First-principles data

Q: What does PET-MAD-S 1.6 (machine-learned potential) give for beta-MoB [Cmcm] (-0.8% uniaxial strain along [010])?
A: The energy relative to the unstrained cell is 0.637 meV/atom and the uniaxial stress, positive in tension is -2.578 GPa.

Task: estimate the MACE-MPA-0 (machine-learned potential) result for Sr2NiPd [P63/mmc].
Answer: volume 31 Å³ per atom

Task: estimate the r²SCAN result for orthorhombic Ca<sub>3</sub>LaSe<sub>4</sub> [Cmmm].
Answer: formation energy -2.3 eV per atom

Q: What does SG4 give for Hg3Cd2Te5 [R-3m] (on the lattice of Hg3Zn2Te5) (remark: doubtful: the k-mesh, or the interpolation on it, may be too coarse)?
A: The density of states within about 0.2 eV of the Fermi level is 0.461 states/eV per atom.

Q: What does OFR2 give for Ti3Al7 [C2/m] (-3.6% biaxial strain in the (001) plane, other dimensions held)?
A: The density of states within about 0.2 eV of the Fermi level is 0.448 states/eV per atom.

Task: estimate the MACE-MPA-0 (machine-learned potential) result for tetragonal MnCo<sub>2</sub>InN [P4/mmm].
Answer: bulk modulus 174 GPa

Task: estimate the RPA@PBEsol result for tetragonal MgSc<sub>2</sub>Rh [P4/mmm] (remark: doubtful: it includes the strain energy of another functional's geometry).
Answer: formation energy -0.5 eV per atom

Q: What does GGA-PBEsol give for trigonal Ti<sub>2</sub>W<sub>7</sub> [P-3m1] (+1.2% uniaxial strain along [1-100])?
A: The calculated band gap is 0.0 eV.